1. amorphous HfO2 with 6.7 OH per nm², HfCl4 adsorbed on a full inhibitor layer of hexafluoroacetylacetone (enol) (bound by Hhfac + OH* → C5HO2F6* + H2O; 2.5 per nm²), less one molecule per cell,, 1.19 nm² cell: optB88-vdW//r2SCAN+rVV10 (remark: not checked against measurements; includes a rearrangement of the surface; one patch of a glass that a learned potential made; the reference layer relaxed to a lower form) molecular ΔE$_{ads}$ (negative for binding) -1.42 eV